Computed values

We ran r²SCAN on As on Ga's site next to Te on As's site in zinc-blende GaAs (space group F-43m) (charge +1) and found that its mean Bader charge on 3 As atoms at 5.0 Å from the defect centre is -0.66 e.